Mo9Pt2Ag (space group P2/m), Nb substituting for Mo (site 2 of 4), 1 in 18 by PBEsol -> density of states within about 0.4 eV of the Fermi level 0.810 states/eV per atom
OSn2Ti6 (space group P-3m1, trigonal) by HSEsol -> density of states within about 0.4 eV of the Fermi level 0.609 states/eV per atom
Pd4V3 (space group Cmmm, orthorhombic), Pt_Pd defect (15-fold site), 1/16 substitution by PBEsol -> density of states within about 0.4 eV of the Fermi level 0.876 states/eV per atom
(101) ordered Hf0.5Ti1.5Mn surface (space group P4/mmm, tetragonal), slab thickness = 5.7 Å by r2SCAN (remark: doubtful) -> surface energy 1.65 J/m2
In4GaP4As (space group I-4m2) by PET-MAD-S 1.6 (machine-learned potential) -> formation energy -0.38 eV/atom
ordered In0.5Ga0.5S (space group I4/mcm, tetragonal) by GW (G₀W₀@HSE06) (remark: doubtful) -> calculated band gap 0.83 eV
PtSn2Nb2S10 (space group Cm) by PET-MAD-S 1.6+D3(BJ) (machine-learned potential) -> formation energy -0.79 eV/atom
In5Ga3As8 (space group Pm), neutral As vacancy (site 5 of 8), 32-atom cell by r2SCAN -> mean outward shift of the defect site's first shell of neighbours -0.153 Å, largest shift of a host atom 0.556 Å
(010) ordered Cd0.8Zn0.2S0.6Se0.4 surface (space group Cm, monoclinic), slab thickness = 6.2 Å by PET-MAD-S 1.6 (machine-learned potential) -> surface energy 0.44 J/m2
SnHgS2 (space group P-1), (010) surface, 10.4 Å film by r2SCAN -> mean distance to the nearest neighbour 2.639 Å, distance between the film's outermost nuclei 10.03 Å, shortest distance between two atoms 2.444 Å
AlMo, (100)-oriented film, thickness of about 8 Å, with substitution of the outermost Al by Pt by r2SCAN -> calculated band gap 0.00 eV
(110) NiSbSn surface (space group Pmn21, orthorhombic), slab thickness = 8.7 Å by LDA -> work function 4.65 eV